First-principles data

According to DFT (r2SCAN), the (0001) surface of Sc7P3 (P63mc) (ending in half a plane of Sc over Sc and, on the other side, ending in half a plane of Sc over 3 P) has an avg. surface energy γ_s of 1.41 J m⁻² and a half the trace of the mean surface stress tensor (tensile positive) of 0.4 N/m. According to DFT (r2SCAN), migration of the zinc interstitial in hexagonal La2O3 (+2 charge state) (remark: The lowest form's or the saddle's largest moves, in the smaller cell and then in HSE06, add up to over 0.8 Å, so HSE06's value is less sure) has an E_m in the (0 0 1) plane of 0.30 eV and an upper bound for the barrier height of long-range 3-D migration of 1.73 eV. According to DFT (r2SCAN), the (0001) surface of ZrMn6Sn6 (P6/mmm) (ending in 2 Sn over Sn and, on the other side, ending in Sn over 3 Mn) has an avg. surface energy γ_s of 0.82 J m⁻² and a half the trace of the mean surface stress tensor (tensile positive) of 1.2 N/m. At the DFT (r2SCAN) level, Mn2SnS4(201) surface (Cmmm, #65) (Mn2SnS4-terminated, with Mn2SnS4 beneath) shows a theoretical electronic band gap of the surface of 0.62 eV. At the hybrid DFT (HSE06) level, F on S's site next to a vacancy of Mo in 2H-MoS2 (P63/mmc) (remark: another spin is within 0.1 eV) shows a μ_spin(q = -1) of 0 μ_B. At the DFT (r2SCAN) level, Ti3VC4(201) surface (Cmmm, #65) (Ti3VC4-terminated, with Ti3VC4 beneath) shows an isotropic part of the surface stress tensor (positive for tension) of 3.6 N/m. At the DFT (r2SCAN) level, Cu at infinite dilution in Ti3O (P-31c, #163) (remark: it replaces Ti) shows a dissolution enthalpy under solute-saturated conditions of 1.75 eV and a solute misfit volume of -1.3 Å³ per solute atom. At the r2SCAN+rVV10 level, the (10-1) surface of BiScSe3 (P21/m) (ending in Se over Se and Sc) shows a specific surface energy of 0.4 J m⁻². According to DFT (r2SCAN), a neutral Zn vacancy in YZn3P3 (P63/mmc) (site 4f at 1/3 2/3 0.63, Zn-rich) has a defect formation energy (no ionic relaxation) of 1.79 eV and a total moment difference (final − initial) of 0.0 μ_B. According to DFT (r2SCAN), a small electron polaron in Si(CN2)2 (Pn-3m, #224) (remark: The perfect crystal gains by a distortion that a defect or a carrier set off in another calculation, so it is probably unstable at 0 K, and these numbers are for the undistorted form) has a trapping energy E_trap of 1.39 eV, a depth of the level below the bottom of the conduction band of 3.72 eV, a strain energy of the distorted lattice of 2.25 eV and a migration barrier of 1.05 eV. According to DFT (r2SCAN), a self-trapped electron in Sc(TeO3)F (Pnna) has a trapping energy E_trap of 0.76 eV, a depth of the level below the bottom of the conduction band of 3.09 eV, a strain energy of the distorted lattice of 2.33 eV and a migration barrier of 0.37 eV. According to r2SCAN with HSE06 band edges, the Cu_i defect in alpha-BaCu2Se2 (in the growth limit that most favours this defect) has a defect formation energy ΔH_D,q (q = +1, E_F = E_V) of 0.60 eV, a defect formation energy ΔH_D,q (q = 0, E_F = E_V) of 2.18 eV and a defect formation energy ΔH_D,q (q = -1, E_F = E_V) of 3.87 eV. At the hybrid DFT (HSE06) level, Ag2SiTe3(001) surface (P21/c, #14) (Ag-terminated, with Te beneath, from the bulk band edges) shows a CBM depth below vacuum of 4.0 eV. At the r2SCAN with HSE06 band edges level, Ca3(PO4)2 (R-3m, #166) shows a p-type Fermi-level pinning energy relative to the valence band maximum of 1.55 eV and an n-type doping limit below the CBM of 3.05 eV. According to r2SCAN+rVV10, CuC2N3(100) surface (Cmcm, #63) (CuC2N3-terminated, with CuC2N3 beneath) has a C surface-atom displacement along the outward normal, referenced to the slab center of 0.03 Å and a Cu surface-atom displacement along the outward normal, referenced to the slab center of -0.22 Å. According to DFT (r2SCAN), a chemically disordered alloy of Ca4Ir0.5Pt0.5O6 (R-3c, #167) has a mean nearest-neighbour Ir–O distance of 2.03 Å and a mean nearest-neighbour Pt–O distance of 2.03 Å. According to hybrid DFT (HSE06), a random alloy of MgTe0.622Se0.378 (F-43m) has a theoretical band gap with SOC of 2.88 eV and a theoretical bowing parameter b of the energy gap of 1.57 eV. At the hybrid DFT (HSE06) level, La_Zr–N_O in zircon-type ZrSiO4 (remark: La_Zr–N_O(+5) may not be converged; the host may rearrange around La_Zr–N_O(+5); N_O(+5) can rearrange into a lower defect; N_O(+5) may not be converged; the host may rearrange around N_O(+5)) shows a pairing energy for La_Zr[0] + N_O[5+] -> (La_Zr–N_O)[5+] (positive if bound) of 1.00 eV. According to r2SCAN+U, a random alloy of SrMo0.75Fe0.25O3 (P4/mmm) has an average sphere-integrated spin moment magnitude per Fe atom of 3.90 μ_B and an average sphere-integrated spin moment magnitude per Mo atom of 0.82 μ_B. According to r2SCAN with HSE06 band edges, P vacancy in MgP2 (P43212) (site 8b at 0.02 0.02 0.63) has a zero-phonon transition energy for hole capture by the q = 0 defect of 1.13 eV, a lattice relaxation energy for hole capture by the 0 charge state of 0.64 eV, a mean phonon energy E_ph for capture of a hole by the 0 charge state of 19 meV, a HR factor S, lower limit (h⁺ capture, charge state 0) of 33.0, a classical barrier for nonradiative hole capture in charge state 0 of 0.10 eV and an E_em (radiative h⁺ capture, initial charge 0) of 0.50 eV. At the r2SCAN+rVV10 on a learned potential's paths level, selenium diffusion via vacancies in InSiSe3 (P-31m, #162) (ion charge: -2, path: the easiest) shows an E_m of 1.71 eV. At the DFT (r2SCAN) level, c-HfO2(331) surface (O-terminated, with Hf beneath, from the bulk band edges) shows a CBM depth below vacuum of 1.8 eV. As measured, HfO2 (phase not stated) has an electron affinity of 2.5 eV. At the hybrid DFT (HSE06) level, the F_Se defect in Ba2B4Se13 (P21/c, #14) (reduced coordinates (0.46, 0.23, 0.94), position 4e) shows an E(+/0) - E_VBM of 0.72 eV, a donor ionization energy (+/0) of 1.52 eV, an acceptor ionization energy (0/-) of 0.78 eV and an E_CBM - E(0/-) of 1.47 eV. At the DFT (r2SCAN) level, YZr3Ir2(011) surface (Pmc21, #26) (YZrIr-terminated, with Zr beneath) shows a work function of 3.5 eV.